First-principles data

r2SCAN with HSE06's shift predicts that As₄₉Te₃₀Se₂₁ glass (remark: a learned potential made the glass) has a refractive index (1550 nm) of 3.607.

r2SCAN with HSE06's shift predicts that Ag₁₀Ge₂₃Sb₁₁Te₅₆ glass (remark: a learned potential made the glass) has a refractive index (1550 nm) of 4.935.

r2SCAN with HSE06's shift gives amorphous As39Ge19S42 (remark: a learned potential made the glass) a refractive index (1550 nm) of 2.776.

r2SCAN with HSE06's shift predicts that Ge₁₀Si₂₈Te₆₂ glass (remark: a learned potential made the glass) has a refractive index (1550 nm) of 3.286.